DFT results

Formula; System; Functional; Remark; Result
amorphous SiO2 of low density; one NH3 molecule; transition-state theory on r2SCAN+rVV10; "not checked against measurements; the glass is a bond-switching model; may hold only below about 10^2 Pa; uncertain by an order of magnitude or more; a real film may be far more permeable; in some cells the top is approximate, as no saddle converged, or what the saddle joins is unconfirmed, or a lower path may be missing, or one of the path's saddles is unconfirmed, so the barrier may be too low"; log10 of the permeability coefficient in mol/(m·s·Pa) at infinite dilution and 25 °C, median over 5 simulation cells -13.0
fluorinated silicate glass (SiOF) containing 7 at.% F (Si₃₆F₈O₆₈ cell); one NH3 molecule, one amorphous cell, at the diffusion path's bottleneck, nearest atom 2.37 Å from its center in the gas-free matrix, minimum penetrant–matrix distance H–F 1.89 Å; transition-state theory on r2SCAN+rVV10; "not checked against measurements; the glass is a bond-switching model; may hold only below about 10^5 Pa; uncertain by an order of magnitude or more; a real film may be far more permeable"; log₁₀ gas permeability in mol·m/(m²·s·Pa), that cell, dilute limit, 25 °C -15.8